First-principles data

According to r2SCAN+rVV10 shifted to the HSE06 gap, Cs2CaCd2Se4 (space group C2/m) has a refractive index at long wavelengths of 2.22, an electronic permittivity of 4.94, a refractive index at 589 nm of 2.36, a birefringence at long wavelengths of 0.070, a birefringence at 589 nm of 0.086 and an onset of direct absorption at 1 per μm of 2.65 eV.

According to r2SCAN+rVV10 shifted to the HSE06 gap, ordered Cs0.5Li0.5PmS2 (space group Cmcm) has a refractive index at long wavelengths of 2.26, an electronic permittivity of 5.09, a refractive index at 589 nm of 2.38, a birefringence at long wavelengths of 0.049, a birefringence at 589 nm of 0.067 and an onset of direct absorption at 1 per μm of 3.12 eV.

According to r2SCAN shifted to the HSE06 gap with spin–orbit coupling, ordered Cs0.5Rb0.5Au (space group Amm2) has a refractive index at long wavelengths of 3.13, an electronic permittivity of 9.78, a refractive index at 589 nm of 2.73, a birefringence at long wavelengths of 1.159, a birefringence at 589 nm of 0.665 and an onset of direct absorption at 1 per μm of 0.44 eV.

At the r2SCAN+rVV10 shifted to the HSE06 gap level, Ca2PbSnTe4 (space group P4/mmm) shows a refractive index at long wavelengths of 4.05, an electronic permittivity of 16.4, a refractive index at 589 nm of 4.49, a birefringence at long wavelengths of 0.253, a birefringence at 589 nm of 1.489 and an onset of direct absorption at 1 per μm of 0.90 eV.